Calculated properties

With r²SCAN+D4+SOC, we obtain for P4SeS [P-1] (remark: doubtful: it includes the strain energy of another functional's geometry) an energy of formation of -0.03 eV per atom.
Calculations on tetragonal LuScTi4Co6 [I4/mmm] with PBEsol+DMFT yield a largest lasting moment of a d shell in the paramagnet of 0.415 μB, a largest instantaneous moment of a d shell of 1.617 μB and a mass enhancement of the quasiparticles of 1.621.
With r2SCAN, we obtain for wurtzite ZnO [P63mc] (-3% biaxial strain in the (10-10) plane, other dimensions held) a lowest optical phonon at the zone centre (negative if imaginary) of 80.07 cm⁻¹.
With MACE-MPA-0 (machine-learned potential), we obtain for monoclinic Mg6NbV2Pb3 [C2/m] (at the lattice parameters of Mg6Ti2NbPb3) a lowest optical phonon at the zone centre (negative if imaginary) of 45.49 cm⁻¹.
Calculations on monoclinic Pb2Sn2SeS2Te [Cm] with vdW-DF2 yield an energy of formation of -0.56 eV per atom.
Calculations on tetragonal Au2HgSiTe4 [I-42m] with vdW-DF3-opt2 yield an energy of formation of 0.04 eV per atom.
With PBEsol, we obtain for LaCuSi [P-6m2] (on the lattice of LaZnSi) a net moment of 0.00 μB per atom.
With PBEsol, we obtain for rhombohedral Sc2GeTe [R-3m] (remark: without LO-TO splitting) a top optical phonon of 250 cm⁻¹.
Calculations on rhombohedral K6Au2SeS3 [R3] with HSE06 yield a calculated band gap of 3.37 eV.
With r2SCAN, we obtain for trigonal Lu2O2Te [P-3m1] ((10-10)-plane biaxial strain: +0.5%) a lowest optical phonon at the zone centre (negative if imaginary) of 97.91 cm⁻¹.
With PBEsol, we obtain for Cu3AsSe3S [R3m] a volume of 20.2 Å³ per atom.
With PBEsol, we obtain for NiAl7 [C2/m] a density of states within about 0.2 eV of the Fermi level of 0.379 states/eV per atom, a shear modulus (Hill average) of 44.63 GPa, a Young's modulus (Hill average) of 116.8 GPa, a Poisson's ratio (Hill average) of 0.308, a longitudinal speed of sound in a polycrystal of 6.851 km/s and a transverse speed of sound in a polycrystal of 3.605 km/s.
Calculations on tetragonal KRbAl2Si2 [P4mm] with MACE-MPA-0 (machine-learned potential) (remark: without LO-TO splitting) yield a top optical phonon of 294 cm⁻¹.
Calculations on cubic BeHg3Te4 [P-43m] with HSE06 yield a calculated smallest direct gap of 0.878 eV.
Calculations on orthorhombic Ga6NP5 [Pmm2] with r²SCAN+D3(BJ)-ATM yield a hole mass (harmonic mean over directions) of 0.317 m_e.
With r2SCAN, we obtain for tetragonal LuZrGe [P4/nmm] a density of 8.473 g/cm³, a mean distance to the nearest neighbour of 2.942 Å, a lattice constant a of 4.145 Å, a lattice constant c of 7.730 Å and a mean distance from the Lu site to its 5 nearest neighbours of 2.982 Å.
With SOGGA, we obtain for ZrWSe2Te2 [P-6m2] a density of states within about 0.2 eV of the Fermi level of 0.708 states/eV per atom.
With r2SCAN, we obtain for tetragonal CdSnO2 [I-42d] a density of 6.197 g/cm³, a mean distance to the nearest neighbour of 2.241 Å, a lattice constant a of 5.146 Å, a lattice constant c of 10.65 Å and a mean distance from the Sn site to its 4 nearest neighbours of 2.281 Å.
Calculations on tetragonal MoPt2Au [P4/mmm] with PBEsol yield a lowest optical phonon at the zone centre (negative if imaginary) of 67.05 cm⁻¹.
Calculations on tetragonal GaAsS4 [I-4] (at the lattice parameters of InAsS4) with r²SCAN+D4 (remark: without LO-TO splitting) yield a top optical phonon of 396 cm⁻¹.
With r²SCAN+D3(BJ), we obtain for hexagonal Rb2AgAuS2 [P-6m2] a calculated band gap of 0.00 eV.
With rVV10, we obtain for HfSnS3Se [Pm] a shear modulus (Hill average) of 17.85 GPa, a Young's modulus (Hill average) of 45.78 GPa and a Poisson's ratio (Hill average) of 0.282.
With PBEsol, we obtain for monoclinic Ca2Mg4Te3S3 [C2/m] a bulk modulus of 43 GPa.
With HISS, we obtain for tetragonal YCuOTe [P4/nmm] an elastic constant C33 of 111.9 GPa, an elastic constant C44 of 25.37 GPa, a Poisson's ratio (Hill average) of 0.299, a longitudinal speed of sound in a polycrystal of 4.454 km/s, a transverse speed of sound in a polycrystal of 2.385 km/s and an elastic Debye temperature of 298.9 K.
With PBEsol, we obtain for tetragonal Mg4SSe2Te [P-4m2] a mean electron mass of 0.20 electron masses.
With r2SCAN, we obtain for cubic RbTaF6 [Fm-3m] a lowest optical phonon at the zone centre (negative if imaginary) of 16.62 cm⁻¹, a mean electronic relative permittivity of 1.656, a long-wavelength refractive index (mean over directions) of 1.287 and a birefringence (extraordinary less ordinary index) of 0.000.
Calculations on tetragonal Ca2AgZn [P4/mmm] with optB88-vdW yield a density of states within about 0.2 eV of the Fermi level of 0.809 states/eV per atom.
With HSE06, we obtain for rhombohedral In3AlPAs3 [R3m] (uniaxial strain ∥ [1-100]: -1.5%) a lowest optical phonon at the zone centre (negative if imaginary) of 39.43 cm⁻¹.
Calculations on NbVMo2 [Fm-3m] with r²SCAN+SOC yield a density of states within about 0.2 eV of the Fermi level of 0.651 states/eV per atom and a mean Fermi velocity of 6.797 10⁵ m/s.
Calculations on monoclinic Li2Ga2S3Se [C2] (under +4.5% shear between [001] and [010]) with PBEsol yield an energy relative to the unstrained cell of 2.905 meV/atom and a shear stress of 1.013 GPa.
With r2SCAN, we obtain for HgAlAsSe [R3m] a hole mass (harmonic mean over directions) of 0.162 m_e.
Calculations on rhombohedral Ga2Al2PN3 [R3m] with HSE06 yield a calculated band gap of 0.00 eV.